DFT results

At the OFR2 level, Heusler Fe2MnAl (Fm-3m) shows a largest site-resolved magnetic moment of 2.14 μ_B, a saturation magnetization of 0.00 T and an energy by which FM order is favored over the best competing order of -46 meV per magnetic atom. Experimentally, it has a saturation moment per atom of 0.395 μB (L2_1).
At the r²SCAN level, MnFeGa (P63/mmc) shows a largest site-resolved magnetic moment of 3.50 μ_B, a saturation magnetization of 1.75 T, a spin polarization ratio at the Fermi energy (absolute value) of 71 % and an energy by which FM order is favored over the best competing order of 30 meV per magnetic atom.
According to r²SCAN, Fe7Mn (Im-3m, no. 229) has a largest site-resolved magnetic moment of 3.40 μ_B, a saturation magnetization of 2.67 T, a spin polarization ratio at the Fermi energy (absolute value) of 57 % and an energy by which FM order is favored over the best competing order of 25 meV per magnetic atom.
According to r²SCAN, IrZr3 (I-42m, no. 121) has a largest site-resolved magnetic moment of 0.14 μ_B, a saturation magnetization of 0.03 T, a spin polarization ratio at the Fermi energy (absolute value) of 8 % and an energy by which FM order is favored over the best competing order of 5 meV per magnetic atom.
At the r²SCAN level, Os3Mn (P6_3/mmc, no. 194) shows a largest site-resolved magnetic moment of 2.61 μ_B, a saturation magnetization of 0.24 T, a spin polarization ratio at the Fermi energy (absolute value) of 41 % and an energy by which FM order is favored over the best competing order of 28 meV per magnetic atom.
At the r²SCAN level, L21 InMnPd2 (remark: the magnetic order is undecided) shows a largest site-resolved magnetic moment of 4.22 μ_B, a saturation magnetization of 0.80 T, a spin polarization ratio at the Fermi energy (absolute value) of 18 % and an energy by which FM order is favored over the best competing order of 1 meV per magnetic atom. As measured, it has an ordered moment of 4.3 μB (cubic, for Mn, 4.2 K).
At the r²SCAN level, Cu4MnS4 (P-43m) shows a largest site-resolved magnetic moment of 3.75 μ_B, a saturation magnetization of 0.23 T, a spin polarization ratio at the Fermi energy (absolute value) of 89 % and an energy by which FM order is favored over the best competing order of 13 meV per magnetic atom.
At the r²SCAN level, CoCaC2 (Amm2, no. 38) shows a largest site-resolved magnetic moment of 1.07 μ_B, a saturation magnetization of 0.00 T, a spin polarization ratio at the Fermi energy (absolute value) of 0.00 % and an energy by which FM order is favored over the best competing order of -15 meV per magnetic atom.
At the r2SCAN+rVV10 level, HfCeF7 (P2_1, no. 4) (remark: the magnetic order is undecided) shows a largest site-resolved magnetic moment of 0.94 μ_B, a saturation magnetization of 0.08 T and an energy by which FM order is favored over the best competing order of 0.0 meV per magnetic atom.
According to r2SCAN+rVV10, GdRhZn4 (P-6m2) has a largest site-resolved magnetic moment of 7.16 μ_B, a saturation magnetization of 0.91 T, a spin polarization ratio at the Fermi energy (absolute value) of 6 % and an energy by which FM order is favored over the best competing order of 15 meV per magnetic atom.
At the HSE06 level, VMgP4O12 (C2/c, no. 15) (remark: the magnetic order is undecided) shows a largest site-resolved magnetic moment of 2.26 μ_B, a saturation magnetization of 0.16 T and an energy by which FM order is favored over the best competing order of 0.0 meV per magnetic atom.
At the r2SCAN+U level, Cr2AlBa2F11 (P3_2, no. 145) shows a largest site-resolved magnetic moment of 3.07 μ_B, a saturation magnetization of 0.00 T and an energy by which FM order is favored over the best competing order of -8 meV per magnetic atom.